Relaxed structures from a DFT study of these cases:
- the reaction W(CO)3* + CO(g) → W(CO)4* at the added W atom (originally bonded to 4 W) on W(110) with an adatom
- the reaction W(CO)4* → W(CO)4(g) at the added W atom (originally bonded to 4 W) on W(110) with an adatom
- the reaction W* + 4 CO(g) → W(CO)4(g) at the added W atom (originally bonded to 4 W) on W(110) with an adatom
- the etch reaction W(s) + 4 CO(g) → W(CO)4(g) of bulk W (Im-3m)
- the added W atom (originally bonded to 4 W) carrying 3 CO on W(110) with an adatom
- the added W atom (originally bonded to 4 W) carrying 4 CO on W(110) with an adatom

They can include metastable forms and reference structures, such as a clean host or a free molecule. Learned potentials proposed many of the starting structures, and made any amorphous part.

A slab (4 C, 4 O and 76 W atoms), relaxed in r2SCAN+rVV10 with the first 25 atoms held:
84
Lattice="15.8066 0 0 7.9033 11.1769 0 0 0 25" pbc="T T F"
W 0 0 6
W 3.161 0 6
W 6.323 0 6
W 9.484 0 6
W 12.645 0 6
W 1.581 2.235 6
W 4.742 2.235 6
W 7.903 2.235 6
W 11.065 2.235 6
W 14.226 2.235 6
W 3.161 4.471 6
W 6.323 4.471 6
W 9.484 4.471 6
W 12.645 4.471 6
W 15.807 4.471 6
W 4.742 6.706 6
W 7.903 6.706 6
W 11.065 6.706 6
W 14.226 6.706 6
W 17.387 6.706 6
W 6.323 8.941 6
W 9.484 8.941 6
W 12.645 8.941 6
W 15.807 8.941 6
W 18.968 8.941 6
W 15.833 2.231 8.143
W 11.051 4.475 8.146
W 15.821 6.708 8.143
W 7.894 0.006 8.186
W 11.058 0.003 8.178
W 14.231 0.016 8.186
W 3.162 2.235 8.17
W 6.301 2.225 8.158
W 9.461 2.234 8.156
W 12.663 2.235 8.152
W 4.732 4.473 8.173
W 7.87 4.466 8.152
W 14.266 4.472 8.154
W 17.402 4.474 8.174
W 6.31 6.715 8.164
W 9.464 6.719 8.152
W 12.654 6.703 8.181
W 18.97 6.712 8.169
W 7.899 8.945 8.164
W 11.066 8.933 8.183
W 14.228 8.919 8.194
W 17.382 8.945 8.174
W 20.546 8.948 8.168
W 9.487 11.174 8.171
W 12.646 11.171 8.174
W 3.168 0.005 10.346
W 1.575 2.221 10.326
W 4.775 2.229 10.332
W 3.165 4.474 10.335
W 6.319 4.487 10.316
W 9.418 4.532 10.299
W 12.691 4.452 10.282
W 15.819 4.468 10.283
W 7.888 6.729 10.326
W 17.371 6.713 10.33
W 20.538 6.72 10.34
W 9.481 8.94 10.342
W 15.802 8.933 10.334
W 18.957 8.941 10.347
W 22.126 8.943 10.348
W 12.624 8.991 10.34
W 20.535 11.107 10.333
W 7.907 11.173 10.334
W 6.337 0.007 10.36
W 11.079 2.201 10.389
W 7.931 2.269 10.447
W 11.044 6.696 10.44
W 17.38 11.158 10.364
W 14.224 2.236 10.505
W 14.201 6.692 10.567
C 12.516 2.833 11.891
C 9.416 2.88 11.859
C 12.403 6.002 11.915
O 13.598 2.245 12.423
W 11.168 4.289 12.39
O 13.496 6.628 12.433
O 9.657 3.033 13.127
C 12.024 4.774 14.206
O 12.598 5.072 15.143

A slab (4 C, 4 O and 76 W atoms), relaxed in r2SCAN+rVV10 with the first 25 atoms held:
84
Lattice="15.8066 0 0 7.9033 11.1769 0 0 0 25" pbc="T T F"
W 0 0 6
W 3.161 0 6
W 6.323 0 6
W 9.484 0 6
W 12.645 0 6
W 1.581 2.235 6
W 4.742 2.235 6
W 7.903 2.235 6
W 11.065 2.235 6
W 14.226 2.235 6
W 3.161 4.471 6
W 6.323 4.471 6
W 9.484 4.471 6
W 12.645 4.471 6
W 15.807 4.471 6
W 4.742 6.706 6
W 7.903 6.706 6
W 11.065 6.706 6
W 14.226 6.706 6
W 17.387 6.706 6
W 6.323 8.941 6
W 9.484 8.941 6
W 12.645 8.941 6
W 15.807 8.941 6
W 18.968 8.941 6
W 7.882 4.468 8.147
W 11.038 4.469 8.143
W 14.27 4.464 8.123
W 17.431 4.476 8.133
W 7.905 0.001 8.172
W 11.062 0.022 8.184
W 14.227 0.015 8.185
W 3.174 2.226 8.172
W 6.312 2.227 8.169
W 9.471 2.243 8.164
W 12.653 2.239 8.204
W 15.83 2.241 8.167
W 4.75 4.468 8.169
W 6.319 6.71 8.169
W 9.481 6.7 8.188
W 12.647 6.71 8.176
W 15.82 6.707 8.179
W 18.974 6.71 8.171
W 7.904 8.943 8.155
W 11.064 8.928 8.174
W 14.227 8.935 8.174
W 17.388 8.944 8.163
W 20.545 8.947 8.166
W 9.487 11.173 8.169
W 12.647 11.166 8.177
W 1.575 2.222 10.326
W 4.741 2.222 10.339
W 7.923 2.244 10.321
W 6.319 4.474 10.318
W 12.661 4.549 10.271
W 18.955 4.471 10.323
W 7.849 6.746 10.315
W 17.399 6.725 10.345
W 20.536 6.701 10.341
W 9.469 8.919 10.34
W 12.645 8.9 10.346
W 15.806 8.937 10.336
W 18.968 8.949 10.335
W 22.12 8.949 10.333
W 7.908 11.168 10.327
W 11.068 11.16 10.338
W 14.225 11.17 10.339
W 17.385 11.174 10.329
W 9.441 4.47 10.376
W 15.865 4.467 10.352
W 11.023 6.742 10.448
W 14.247 6.711 10.377
W 20.546 11.161 10.41
W 14.251 2.248 10.461
W 11.044 2.297 10.49
C 14.329 4.431 11.734
C 11.211 4.357 11.848
C 12.608 1.369 11.917
O 10.305 5.347 12.099
W 12.65 3.291 12.743
O 14.151 4.546 13.06
O 12.425 1.384 13.25
C 11.752 3.859 14.522
O 11.153 4.18 15.435

A slab (4 C, 4 O and 76 W atoms), relaxed in r2SCAN+rVV10 with the first 25 atoms held:
84
Lattice="15.8066 0 0 7.9033 11.1769 0 0 0 25" pbc="T T F"
W 0 0 6
W 3.161 0 6
W 6.323 0 6
W 9.484 0 6
W 12.645 0 6
W 1.581 2.235 6
W 4.742 2.235 6
W 7.903 2.235 6
W 11.065 2.235 6
W 14.226 2.235 6
W 3.161 4.471 6
W 6.323 4.471 6
W 9.484 4.471 6
W 12.645 4.471 6
W 15.807 4.471 6
W 4.742 6.706 6
W 7.903 6.706 6
W 11.065 6.706 6
W 14.226 6.706 6
W 17.387 6.706 6
W 6.323 8.941 6
W 9.484 8.941 6
W 12.645 8.941 6
W 15.807 8.941 6
W 18.968 8.941 6
W 6.305 2.228 8.147
W 12.674 2.232 8.139
W 7.863 4.48 8.144
W 11.07 4.47 8.13
W 6.294 6.715 8.15
W 7.9 0.01 8.19
W 11.065 0.004 8.18
W 3.157 2.234 8.17
W 9.477 2.228 8.165
W 15.818 2.232 8.162
W 4.727 4.471 8.168
W 14.259 4.496 8.157
W 17.396 4.471 8.174
W 9.467 6.705 8.166
W 12.671 6.699 8.174
W 15.827 6.716 8.162
W 18.966 6.711 8.172
W 7.898 8.928 8.186
W 11.068 8.932 8.172
W 14.234 8.921 8.196
W 17.386 8.956 8.186
W 20.545 8.952 8.174
W 9.485 11.175 8.166
W 12.652 11.172 8.166
W 22.136 11.175 8.162
W 0.004 0.008 10.35
W 3.169 0.013 10.349
W 1.592 2.224 10.338
W 4.767 2.224 10.331
W 14.23 2.215 10.315
W 12.644 4.423 10.341
W 6.307 4.487 10.291
W 9.43 4.456 10.28
W 15.815 4.472 10.3
W 18.969 4.477 10.334
W 17.368 6.709 10.337
W 20.552 6.726 10.331
W 9.498 9.006 10.325
W 12.637 8.974 10.327
W 15.811 8.958 10.345
W 18.958 8.954 10.339
W 22.129 8.951 10.335
W 20.556 11.166 10.348
W 6.339 0.022 10.356
W 9.492 -0.001 10.404
W 11.108 2.225 10.369
W 7.912 2.265 10.432
W 11.055 6.737 10.41
W 7.912 6.698 10.492
W 14.207 6.686 10.55
C 9.577 2.646 11.786
C 9.52 5.999 11.863
C 12.629 5.773 12.004
W 10.922 4.562 12.42
O 13.579 6.51 12.514
O 8.535 6.668 12.45
O 9.827 2.973 13.064
C 11.04 5.692 14.13
O 11.152 6.401 15.014

A slab (4 C, 4 O and 76 W atoms), relaxed in r2SCAN+rVV10 with the first 25 atoms held:
84
Lattice="15.8066 0 0 7.9033 11.1769 0 0 0 25" pbc="T T F"
W 0 0 6
W 3.161 0 6
W 6.323 0 6
W 9.484 0 6
W 12.645 0 6
W 1.581 2.235 6
W 4.742 2.235 6
W 7.903 2.235 6
W 11.065 2.235 6
W 14.226 2.235 6
W 3.161 4.471 6
W 6.323 4.471 6
W 9.484 4.471 6
W 12.645 4.471 6
W 15.807 4.471 6
W 4.742 6.706 6
W 7.903 6.706 6
W 11.065 6.706 6
W 14.226 6.706 6
W 17.387 6.706 6
W 6.323 8.941 6
W 9.484 8.941 6
W 12.645 8.941 6
W 15.807 8.941 6
W 18.968 8.941 6
W 7.861 4.474 8.147
W 14.268 4.474 8.147
W 6.287 6.707 8.148
W 9.443 6.702 8.14
W 12.686 6.702 8.14
W 15.842 6.707 8.148
W 7.906 0 8.165
W 11.065 0.035 8.193
W 14.223 0 8.165
W 3.161 2.218 8.179
W 6.314 2.223 8.169
W 15.815 2.223 8.169
W 9.476 2.251 8.17
W 12.653 2.251 8.17
W 4.724 4.46 8.171
W 11.065 4.466 8.179
W 17.405 4.46 8.171
W 18.968 6.708 8.173
W 7.894 8.93 8.192
W 11.065 8.944 8.184
W 14.235 8.93 8.192
W 17.396 8.957 8.175
W 20.539 8.957 8.175
W 9.484 11.153 8.178
W 12.645 11.153 8.178
W 11.064 6.723 10.232
W 1.596 2.207 10.344
W 4.727 2.206 10.344
W 7.869 2.224 10.32
W 14.261 2.224 10.32
W 3.161 4.45 10.338
W 6.295 4.471 10.312
W 15.835 4.471 10.312
W 17.386 6.715 10.323
W 20.55 6.715 10.323
W 15.855 8.978 10.328
W 18.968 8.964 10.345
W 22.08 8.978 10.328
W 7.904 11.145 10.343
W 11.065 11.113 10.348
W 14.225 11.144 10.343
W 9.49 0.023 10.352
W 12.64 0.023 10.352
W 9.373 4.47 10.373
W 12.757 4.471 10.373
W 7.842 6.678 10.402
W 14.287 6.678 10.402
W 9.455 8.936 10.431
W 12.674 8.936 10.432
W 11.065 2.319 10.574
C 9.568 6.14 11.766
C 12.561 6.14 11.766
O 8.894 7.311 12.083
O 13.235 7.312 12.082
C 11.073 2.689 12.515
W 11.065 4.919 12.484
O 11.075 3.128 13.674
C 11.056 6.226 14.036
O 11.047 6.992 14.882

A slab (4 C, 4 O and 76 W atoms), relaxed in r2SCAN+rVV10 with the first 25 atoms held:
84
Lattice="15.8066 0 0 7.9033 11.1769 0 0 0 25" pbc="T T F"
W 0 0 6
W 3.161 0 6
W 6.323 0 6
W 9.484 0 6
W 12.645 0 6
W 1.581 2.235 6
W 4.742 2.235 6
W 7.903 2.235 6
W 11.065 2.235 6
W 14.226 2.235 6
W 3.161 4.471 6
W 6.323 4.471 6
W 9.484 4.471 6
W 12.645 4.471 6
W 15.807 4.471 6
W 4.742 6.706 6
W 7.903 6.706 6
W 11.065 6.706 6
W 14.226 6.706 6
W 17.387 6.706 6
W 6.323 8.941 6
W 9.484 8.941 6
W 12.645 8.941 6
W 15.807 8.941 6
W 18.968 8.941 6
W 12.67 2.236 8.145
W 7.858 4.47 8.137
W 11.066 4.474 8.135
W 6.289 6.71 8.142
W 7.903 0.013 8.191
W 11.062 0.01 8.182
W 3.154 2.227 8.173
W 6.303 2.226 8.154
W 9.477 2.236 8.176
W 15.818 2.225 8.165
W 4.72 4.465 8.165
W 14.268 4.49 8.157
W 17.396 4.467 8.176
W 9.468 6.713 8.157
W 12.694 6.7 8.151
W 15.837 6.715 8.162
W 18.965 6.709 8.173
W 7.903 8.929 8.194
W 11.064 8.936 8.178
W 14.24 8.927 8.191
W 17.387 8.958 8.187
W 20.542 8.952 8.171
W 9.486 11.155 8.182
W 12.65 11.169 8.169
W 22.135 11.172 8.162
W 12.643 0.005 10.344
W 1.59 2.21 10.337
W 4.762 2.22 10.338
W 14.234 2.213 10.32
W 12.657 4.423 10.347
W 3.16 4.462 10.333
W 6.304 4.484 10.298
W 9.392 4.501 10.309
W 15.82 4.463 10.302
W 11.134 6.73 10.318
W 17.375 6.705 10.335
W 20.547 6.722 10.325
W 12.649 8.972 10.327
W 15.82 8.959 10.345
W 18.957 8.958 10.342
W 22.097 8.961 10.328
W 7.907 11.133 10.348
W 11.06 11.155 10.345
W 6.343 0.028 10.353
W 9.491 0.001 10.398
W 7.915 2.276 10.448
W 11.092 2.258 10.387
W 7.869 6.686 10.394
W 14.232 6.688 10.539
W 9.481 8.937 10.453
C 9.626 6.177 11.734
C 9.581 2.74 11.81
C 12.669 5.78 12.007
O 8.909 7.3 12.108
W 10.916 4.671 12.423
O 13.622 6.517 12.506
O 9.823 3.085 13.087
C 11.044 5.873 14.064
O 11.168 6.625 14.913

A molecule (4 C, 4 O and 1 W atoms), relaxed in r2SCAN+rVV10:
9
pbc="F F F"
W -0.773 0.304 0.116
C 0.226 -0.388 -1.357
O 0.837 -0.808 -2.246
C -1.407 -1.579 0.531
O -1.688 -2.669 0.755
C 0.762 0 1.21
O 1.695 -0.187 1.868
C -0.064 2.156 -0.312
O 0.413 3.169 -0.564

A molecule (4 C, 4 O and 1 W atoms, net moment 2 μB), relaxed in r2SCAN+rVV10:
9
pbc="F F F"
W -0.184 -0.008 0.427
C 0.964 1.536 -0.075
O 1.647 2.328 -0.558
C -0.591 -1.525 -0.792
O -0.702 -2.296 -1.64
C 1.367 -0.992 1.278
O 2.221 -1.547 1.81
C -1.874 0.975 -0.101
O -2.848 1.529 -0.348
